sodium orthovanadate (Na3VO4) (space group Pnma) by r2SCAN → formation energy from the elements -2.36 eV per atom [lab value: Na3VO4 (phase not stated): formation enthalpy = -1768 kJ/mol (298 K)]
Y11Hf16N28 (yttrium hafnium nitride) (space group R-3m) by r2SCAN → formation energy from the elements -1.95 eV per atom
Cs4MgIn2As4 (cesium magnesium indium arsenide) (space group Pccm) by r2SCAN → formation energy from the elements -0.65 eV per atom
SrLaHf2N4 (strontium lanthanum hafnium nitride) (space group R-3m) by r2SCAN → formation energy from the elements -1.69 eV per atom
Co3Ni2Al3 (space group P4/mmm) by r2SCAN → formation energy from the elements -0.44 eV per atom
Mn3FeSb4 (manganese iron antimonide) (space group P-3m1) by r2SCAN → formation energy from the elements -0.14 eV per atom
ordered KW3Se1.5S1.5 (space group P-3) by r2SCAN+rVV10 → formation energy from the elements -0.65 eV per atom
ScMoO3 (space group R3c) by r2SCAN+U → formation energy from the elements -2.91 eV per atom
BaSr8Mo3O18 (barium strontium molybdenum oxide) (space group P1) by r2SCAN → formation energy from the elements -2.87 eV per atom
O11 P2 Si3 (space group P1) by r2SCAN+rVV10 → formation energy from the elements -2.73 eV per atom
intermetallic LiZr7Zn8 (space group P4/mmm) by r2SCAN → formation energy from the elements -0.28 eV per atom
Be2SiS2Cl4 (space group Ibam) by r2SCAN → formation energy from the elements -1.34 eV per atom
intermetallic Rb2NaInBi2 (space group Ibam) by r2SCAN+rVV10 → formation energy from the elements -0.53 eV per atom
MgZr2Ta3C6 (magnesium zirconium tantalum carbide) (space group C2/m) by r2SCAN → formation energy from the elements -0.64 eV per atom
Ti2In2N (titanium indium nitride) (space group P-3m1) by r2SCAN → formation energy from the elements -0.84 eV per atom
Sr2CoO4 (strontium cobalt oxide) (space group I4/mmm) by r2SCAN → formation energy from the elements -2.29 eV per atom
Y9Hf10N20 (yttrium hafnium nitride) (space group P-3m1) by r2SCAN → formation energy from the elements -1.92 eV per atom
Ga4 In20 Pd1 Rh11 Te4 (space group Amm2) by r2SCAN → formation energy from the elements -0.44 eV per atom
U2Zr6P9 (uranium zirconium phosphide) (space group P-31m) by r2SCAN → formation energy from the elements -1.39 eV per atom
intermetallic Mo3NiPt2 (space group Pmmn) by r2SCAN → formation energy from the elements -0.23 eV per atom
silver tungsten sulfide (Ag2WS4) (space group I-42m) by r2SCAN+rVV10 → formation energy from the elements -0.34 eV per atom
ScTi5C4N2 (space group P-3m1) by r2SCAN → formation energy from the elements -1.34 eV per atom
As7 Ge1 Si8 V8 (space group P4mm) by r2SCAN → formation energy from the elements -0.44 eV per atom
2H-silicon carbide (space group P6_3mc) by r2SCAN → formation energy from the elements -0.29 eV per atom [lab value: SiC (phase not stated): formation enthalpy = -66.2 kJ/mol (298 K)]
Zr2AlN (zirconium aluminum nitride) (space group Pmmn) by r2SCAN → formation energy from the elements -1.21 eV per atom
intermetallic V9Mn8Fe2 (space group R3) by r2SCAN → formation energy from the elements -0.19 eV per atom
Cs2AuH2 (cesium gold hydride) (space group I4/mmm) by r2SCAN+rVV10 → formation energy from the elements -0.26 eV per atom
ordered SrHf0.5Ti0.5O3 (space group Pc) by r2SCAN → formation energy from the elements -3.54 eV per atom
Ni11Ge3S2 (space group I4/mmm) by r2SCAN+rVV10 → formation energy from the elements -0.33 eV per atom
Mg16SnTe18 (magnesium tin telluride) (space group P3) by r2SCAN+rVV10 → formation energy from the elements -0.94 eV per atom
Ti16Ru15Sb (titanium ruthenium antimonide) (space group Fm-3m) by PBEsol → formation energy from the elements -0.68 eV per atom
intermetallic ErCu4Ag (space group F-43m) by r2SCAN → formation energy from the elements -0.26 eV per atom